{"formula": "baddeleyite (ZrO2)", "case": "silver substituting for zirconium (AgZr), at the chemical-potential limit giving the lowest formation energy, Δμ(Ag) = 0 eV, Δμ(Zr) = -9.04 eV (elemental references)", "xc": "r2SCAN with HSE06 band edges", "remark": "not checked against measurements", "charge-state +1 formation energy (EF at the VB maximum) [eV]": 2.81}
{"formula": "molybdenum film growth reaction MoF6(g) + 6 SiH(CH3)3(g) → Mo(s) + 6 SiF(CH3)3(g) + 3 H2(g)", "xc": "r2SCAN+rVV10//rev-vdW-DF2", "remark": "this method missed its lab check, putting depositions too far uphill", "ΔE_elec of reaction [eV]": -7.28, "ΔG_rxn (200 °C, each gas at 1 bar) [eV]": -8.47, "ΔG_rxn (300 °C, each gas at 1 bar) [eV]": -8.70, "ΔG_rxn (400 °C, each gas at 1 bar) [eV]": -8.93}
{"formula": "an extra Pt atom in hydrogenated amorphous silicon nitride (SiN:H) with 20% H", "case": "charge 0, mean over cells", "xc": "PBEsol on r2SCAN geometries", "remark": "not checked against measurements; the glass is a bond-switching model", "overall barrier to travel 10 Å from the most stable position [eV]": 3.25}
{"formula": "free-standing (-101) slab of monoclinic (P21/c) Hf0.5Zr0.5O2 with 8 cation layers", "case": "alternating Hf/Zr layers, coverage of 1 NH3 per 35 Å² surface cell on each side", "xc": "r2SCAN+rVV10", "remark": "not checked against measurements", "tensile (+) or compressive (−) surface stress along the cell's 5.21 Å axis [N/m]": -1.78, "surface stress σs perpendicular to the 5.21 Å cell vector (negative if compressive) [N/m]": 4.19}
{"formula": "InAs", "case": "fluorine interstitial (F_i), net charge -1 e", "xc": "HSE06 (partly with r2SCAN force constants) + T-matrix", "remark": "not checked against measurements; the defect's scattering is probably a little low; a charged defect's resonance can depend on the cell's size", "lowest resonant phonon-scattering frequency, sharp or broad, from the scattering phase shifts [THz]": 1.5}
{"formula": "Al3Ti", "sg": "I4/mmm", "case": "additional atom of titanium, on the Al sublattice, displacing the host Al, D0_22 type", "xc": "PBEsol + defect scattering theory", "remark": "not checked against measurements; a host atom left its site as it relaxed", "orientationally averaged specific residual resistivity (dilute limit) [μΩ cm per at.%]": 34.5}
{"formula": "OH-functionalized amorphous SiO2 (4.1 groups/nm²)", "case": "reaction O-H* + O-Ta(NtBu)(NMe2)2* → (O)2Ta(NtBu)(NMe2)* + HNMe2 (later ligand exchange; following O-H* + Ta(NtBu)(NMe2)3 → O-Ta(NtBu)(NMe2)2* + HNMe2; the grafted Ta is bonded to one O of the surface), 1.45 nm² surface cell", "xc": "RPBE//r2SCAN+rVV10", "remark": "not checked against measurements; one patch of a glass that a learned potential made", "reaction energy at the most stable site found, to the separated products [eV]": -0.25}
{"formula": "gaseous Co(OAc)3", "case": "name: tris(acetato)cobalt", "xc": "ωB97M-V//ωB97X-D3(BJ)", "remark": "spin-contaminated", "anion relaxation energy (E_relaxed − E_neutral geometry) [eV]": -2.03}
{"formula": "Ti", "sg": "P6_3/mmc", "case": "sulfur diffusing interstitially, along [001], the slowest diffusion direction", "xc": "r2SCAN + harmonic transition-state theory", "remark": "not checked against measurements", "base-10 logarithm of the diffusivity D (m²/s) at 100 °C": -26.4, "base-10 logarithm of the diffusivity D (m²/s) at 400 °C": -17.2, "base-10 logarithm of the diffusivity D (m²/s) at 800 °C": -12.9, "activation energy for diffusion from the Arrhenius slope at 400 °C [eV]": 1.54, "log₁₀ of the diffusivity prefactor in m²/s at 400 °C": -5.7}
{"formula": "GaN(10-10), with one F on each top Ga and one H on each top N, after adsorbing 6.1 HF per nm²", "case": "0.99 nm² cell", "xc": "r2SCAN+rVV10", "remark": "a rebuilt layer, which a real surface needn't reach", "E_VBM − E_vac for the upper half of the slab [eV]": -8.78, "E_CBM − E_vac for the slab's top half [eV]": -5.77}
{"formula": "Pt2Al3", "sg": "P-3m1", "case": "free-standing (01-12) nanofilm (thickness 1.06 nm), number of atomic layers N = 15", "xc": "PBEsol on rescaled r2SCAN geometries", "density of states at the Fermi level [states/(eV atom)]": 0.272}
{"formula": "HfO2", "sg": "Pca21", "case": "Al on Hf's site next to interstitial H, charge +1, spin 1/2, about C1 symmetry, nucleus: Hf with 7 O at 2.08 to 2.28 Å, 3.46 Å from the atom with the most spin", "xc": "PBEsol on HSE06 geometries", "remark": "a lower, rearranged state exists; the electron may be partly the host's own; the isotropic part lacks core polarization", "¹⁷⁷Hf isotropic hyperfine parameter a_iso [MHz]": -9.93, "axial part (A∥ − A_iso)/2 of the ¹⁷⁷Hf hyperfine tensor [MHz]": -0.24}
{"formula": "clean Ta(110)", "case": "Cl atom (bonded to 3 Ta of the surface) of reacted TaCl5 (split into Cl3Ta (on Ta) and 2 × Cl (on Ta)), adsorbed at a surface density of 0.81 × 10¹⁴ per cm²", "xc": "RPBE ΔSCF on r2SCAN+rVV10 geometries", "remark": "its lab check passed, but had no case like this; other products may be lower", "Cl 2p3/2 binding energy (referenced to the Fermi level, calibrated to one measured line) [eV]": 199.71}
{"formula": "clean (110)-oriented GaAs surface", "case": "N atom (bonded to 2 C and Si, and to Ga of the surface) of intact adsorbed SiH(NMe2)3, adsorbed at a surface density of 0.74 × 10¹⁴ per cm²", "xc": "r2SCAN on r2SCAN+rVV10 geometries", "net Bader charge of the nitrogen atom in the ground state [e]": -1.47, "QTAIM charge of N in the presence of the core hole, including the hole's charge [e]": -1.31, "increase in the adsorbate's Bader electron population with the core hole (an overestimate of the charge transfer)": 0.24}
{"formula": "reaction Al(C2H5)2* + ZrCpCl3* → Al(C2H5)2Cl* + ZrCpCl2* on Al-terminated D023-ZrAl3(110)", "xc": "rev-vdW-DF2", "remark": "a reactant or product has no intact minimum; further bonds break past the saddle", "zirconium-chlorine distance in the activated complex (bond being broken) [Å]": 3.71, "Al-Cl bond length in the transition state (forming bond) [Å]": 3.00, "magnitude of the imaginary vibrational wavenumber at the saddle point, slab kept rigid [cm⁻¹]": 53, "q_ads(TS), net Bader charge [e]": -1.66}
{"formula": "Ti substituting for Al at the coincidence interface of Al-terminated θ-CuAl2(001) with O-terminated α-quartz SiO2(0001)", "case": "one solute atom per 1.08 nm², matched at 3:5 surface cells, rotated by 15°, SiO2 strained by 3.5% and -0.4%", "xc": "PBEsol", "remark": "not checked against measurements; an idealized interface, with no sites tried inside the SiO2; the partner has distorted", "solute binding energy at the most stable site relative to a substitutional site in bulk CuAl2, negative if bound [eV]": -0.21}
{"formula": "regular As-As bond with added NH near the interface of Al2O3 on As-terminated GaAs(001)", "case": "1.0 Å deep in GaAs, interface 1, top As-terminated GaAs(001)/Al2O3 interface", "xc": "HISS", "remark": "one site in one model; one charge is only metastable; a lower structure may be missing; the passivant doesn't stay bonded at the defect; the defect moves or rebonds away from this site; the same calculation in HSE06 missed its lab check", "Fermi level position above the GaAs VBM where the stable charge state changes between +1 and 0 [eV]": -0.59}
{"formula": "a-Si3N4 with 4.3 NH2/nm² and 4.3 NH/nm²", "case": "F atom (in a molecule with no bond to the surface; bonded to C; one of 6 alike) of intact adsorbed hexafluoroacetylacetone (enol), adsorbed at a surface density of 0.86 × 10¹⁴ per cm²", "xc": "HSE06 ΔSCF on r2SCAN+rVV10 geometries", "remark": "its lab check passed, but had no case like this; one small patch, and a learned potential made the glass; the surface is metastable, as it has a lower form; at best metastable, as a reacted form is lower; less sure, as electrons probably drifted into a level that the hole pulls down", "F 1s BE (vs. E_vac of the adsorbate-free surface, one-point calibration to experiment) [eV]": 693.00}
{"formula": "amorphous ternary oxide containing gallium and zinc in a mole ratio of 5 to 1", "case": "O atom (bonded to 2 Ga and 1 Zn; 3.90 Å from the defect) at an O vacancy holding two H (charge +2; as one H on metal and a hydroxyl; the missing O was bonded to 2 Ga and 1 Zn; nearest metals Ga at 1.8 Å, Ga at 2.1 Å, Zn at 2.5 Å, Ga at 2.9 Å and Ga at 3.1 Å)", "xc": "r2SCAN", "remark": "such values missed their lab check; a learned potential made the glass", "NQCC C_Q for ¹⁷O [MHz]": 5.40, "ηQ": 0.52}
{"formula": "bare hexagonal La2O3(0001) surface", "case": "C atom (in C4F3; bonded to 2 C and F) of reacted hexafluorobutadiene (split into 3 × F (on La) and C4F3 (on La and O)), adsorbed at a surface density of 0.83 × 10¹⁴ per cm²", "xc": "PBEsol ΔSCF on r2SCAN+rVV10 geometries", "remark": "its lab check passed, but had no case like this; other products may be lower; a little less sure, as it converged slowly", "C 1s BE (vs. E_vac of the adsorbate-free surface, one-point calibration to experiment) [eV]": 292.24}
{"formula": "PtAl2", "sg": "Fm-3m", "case": "vacancy-mediated manganese diffusion, substituting for Al, as a complex with a vacant Al site", "xc": "PBEsol on r2SCAN geometries", "remark": "not checked against measurements; activation energies built on it missed their lab check", "activation energy for migration in three dimensions [eV]": 0.91, "highest saddle-point energy for solute jumps, relative to the most stable solute–vacancy pair [eV]": 0.76}
{"formula": "amorphous ternary oxide containing indium and gallium in a mole ratio of 1 to 2", "case": "O atom (bonded to 2 In and 1 Ga; 2.69 Å from the defect) at interstitial H (charge +1; as a hydroxyl; nearest metals Ga at 2.2 Å, Ga at 2.4 Å, Ga at 2.5 Å, In at 2.9 Å and Ga at 3.3 Å)", "xc": "LAK on r2SCAN geometries", "remark": "such values missed their lab check; a learned potential made the glass", "NQCC C_Q for ¹⁷O [MHz]": 5.56}
{"formula": "a 2-atom Bi cluster on bare C54-TiSi2(001)", "case": "lowest form found, including any reaction with the surface", "xc": "r2SCAN+rVV10", "remark": "this method missed its lab check; it reacts with the surface, and a lower structure may well be missing; the thin slab distorts; the surface is metastable, as it has a lower form", "energy gain per atom on clustering of isolated adatoms (positive if clustering is favorable) [eV]": -0.43, "per-atom atomisation energy of the adsorbed cluster into gas-phase atoms, leaving the clean slab [eV]": 3.23}
{"formula": "an O vacancy with added 2 H near the interface of orthorhombic Hf0.5Zr0.5O2(100) on amorphous SiO2", "case": "5.7 Å into the amorphous SiO2 from interface 1", "xc": "TASK", "remark": "one site in one model; a metastable level in HSE06; the passivant doesn't stay bonded at the defect; includes a wider rearrangement of the stack; the same calculation in HSE06 missed its lab check", "ε(+4/+3) above the valence band of orthorhombic-phase Hf0.5Zr0.5O2 [eV]": 1.05}